compound & symmetry & case & theory & remark & result \\
\hline
NpPd$_2$Si$_2$ & I4/mmm, tetragonal & Sb-on-Si substitution, 1 in 10 & PET-OMat-S (machine-learned potential) & not the ground state & substitution energy E$_{sub}$ 0.94 eV \\
BaCu$_2$Pt$_3$ & P6/mmm, hexagonal & neutral Cu-on-Pt antisite, 36-atom cell & DFT-r2SCAN & - & average outward breathing displacement of the defect's nearest neighbours -0.037 Å; largest displacement of a host atom 0.044 Å \\
Ba$_2$SnTe$_3$ & P$\bar{1}$, triclinic & I-on-Te substitution (5-fold site), 1 in 18 & DFT-r2SCAN & doubtful & total magnetization of the cell 0.000 μB; largest single-site spin moment (m$_{max}$) 0.000 μB \\
AgCu & P4/mmm, tetragonal & - & EAM (force field) & - & arithmetic mean of the Voigt and Reuss shear moduli 28.47 GPa; Young's modulus E in the Hill approximation 78.92 GPa; C11 145.3 GPa; C12 83.79 GPa; C13 113.6 GPa; C33 132.1 GPa \\
CoGdSi$_3$ & I4mm, tetragonal & - & DFT-PBEsol & - & average volume per atom 15.4 Å³ per atom \\
B$_3$CV$_2$W$_2$ & Cm, monoclinic & - & rMS-RPBEl & - & calculated band gap 0.00 eV \\
TiNiGeSi & Pmn21 & (100) surface, 7.7 Å film & MS1 & - & DOS within ~0.2 eV of E$_F$ 0.453 states/eV per atom \\
Cd$_3$HgTe$_4$ & Amm2, orthorhombic & S-on-Te substitution (next to 4 Cd), 1 in 16 & DFT-r2SCAN & - & substitution energy E$_{sub}$ -0.31 eV \\
Al$_9$Ni$_2$Sr & P6/mmm, hexagonal & neutral Al vacancy (2-fold site), 24-atom cell, from the pure elements & DFT-r2SCAN & - & defect formation enthalpy ΔH$_f$ 0.88 eV \\
GeNiSr$_2$(11$\bar{2}$0) surface & R3m, rhombohedral & 4.2 Å film & DFT-HSE06 & - & calculated band gap 0.00 eV \\
B$_2$Co$_2$Nd & I4/mmm, tetragonal & - & PBEsol+SOC & - & DOS within ~0.2 eV of E$_F$ 1.520 states/eV per atom; largest single-site spin moment (m$_{max}$) 2.913 μB; magnitude of the largest atomic orbital magnetic moment 2.671 μB \\
CuTi$_2$W(110) surface & P4/mmm, tetragonal & 8.9 Å film & DFT-r2SCAN & - & specific surface energy 2.33 J/m2 \\
Ga$_2$PdRu & - & thin (110)-oriented layer, about 9 Å thick, with Sn for the outermost Ga & DFT-HSE06 & - & calculated band gap 0.00 eV \\
Au$_3$Ga$_6$Sr$_2$(10$\bar{1}$0) surface & P$\bar{6}$2m, hexagonal & 13.6 Å film & r2SCAN+rVV10 & - & workfunction 3.45 eV \\
ZrTa2 & P63/mmc & (10-10) surface, 14.4 Å film & DFT (LDA) & - & DOS within ~0.2 eV of E$_F$ 1.385 states/eV per atom \\
MoSnTe$_4$ & P$\bar{6}$m2, hexagonal & neutral native Sn interstitial, 24-atom cell & DFT (LDA) & - & DOS within ~0.4 eV of E$_F$ 0.383 states/eV per atom \\
Ir$_4$Nb$_5$Pd(110) surface & P4/mmm, tetragonal & 4.0 Å film & DFT (LDA) & - & workfunction 4.06 eV \\
WMoIrAg & Pmma & (001) surface, 9.8 Å film & DFT-r2SCAN & - & calculated band gap 0.00 eV \\
Sc$_{15}$Si$_{32}$W & P1, triclinic & - & DFT-r2SCAN & - & unit cell dimension a 7.341 Å; lattice constant b 7.361 Å; lattice parameter c 14.95 Å \\
Rh2Pt & I4/mmm & neutral Rh vacancy, 27-atom cell & MS1 & - & DOS within ~0.4 eV of E$_F$ 1.281 states/eV per atom \\
HBiSe2O6 & Cmc21 & - & SevenNet-l3i5+D3(BJ) (machine-learned potential) & - & E$_{form}$ -0.95 eV atom⁻¹ \\
CaCu$_4$La$_2$Si$_4$ & Immm, orthorhombic & neutral La vacancy, 33-atom cell & MS-B86bl & - & DOS within ~0.4 eV of E$_F$ 0.459 states/eV per atom \\
Sc$_5$Te$_3$ & P$\bar{3}$1m, trigonal & Lu-on-Sc substitution (5-fold site), 1 in 30 & DFT-HSE06 & - & DOS within ~0.4 eV of E$_F$ 0.602 states/eV per atom \\
GeMn$_2$Ta & P4/mmm, tetragonal & - & SevenNet-0 (machine-learned potential) & doubtful: it relaxed to a cell whose proportions differ from the given one's by over 8% & E$_{form}$ -0.16 eV atom⁻¹ \\
Al$_6$CuPt & Pmmm, orthorhombic & Cd-on-Al substitution (site 1 of 3), 1 in 24 & optB88-vdW & doubtful: it includes the strain energy of another functional's geometry & substitution energy E$_{sub}$ 0.82 eV \\
AlBN$_2$(100) surface & P$\bar{4}$m2, tetragonal & 12.6 Å film & HSE12s & - & calculated band gap 3.74 eV \\
FePdRhZn(110) surface & F$\bar{4}$3m, cubic & 8.4 Å film & DFT-HSE06 & - & calculated band gap 0.00 eV \\
Ag$_2$CuNi$_4$ & Cmcm, orthorhombic & - & DFT-PBEsol & - & average volume per atom 12.3 Å³ per atom \\
CoRu$_5$Sc$_6$ & Immm, orthorhombic & - & DFT-r2SCAN & - & unit cell dimension a 4.497 Å; lattice constant b 6.368 Å; lattice parameter c 13.47 Å \\
Cu$_2$PSe$_4$(101) surface & I$\bar{4}$2m, tetragonal & 9.7 Å film & DFT-r2SCAN & - & workfunction 5.52 eV \\
MoP(110) surface & I4$_1$md, tetragonal & 6.8 Å film & DFT-r2SCAN & - & specific surface energy 2.04 J/m2 \\
H$_5$MgRb$_3$ & I4/mcm, tetragonal & Na-on-Rb substitution (8-fold site), 1 in 12 & DFT-HSE06 & - & unit cell dimension a 7.876 Å; lattice parameter c 12.32 Å; volume change per atom -1.525 % \\